When WRu₃Si₂ (P4/mmm, #123) is calculated with r²SCAN+SOC, the density of states within about 0.4 eV of the Fermi level is 0.376 states/eV per atom.
When a tungsten dopant on a zirconium site (site 2 of 2) in Zr₃CrSe₆ (R3̄, #148) (sublattice concentration 1/9) is calculated with DFT-r2SCAN, the density of states within about 0.4 eV of the Fermi level is 0.380 states/eV per atom, the spin polarisation near the Fermi level is 25.32 %, the net spin moment of the cell is 10.55 μB and the largest spin moment on one atom is 3.726 μB.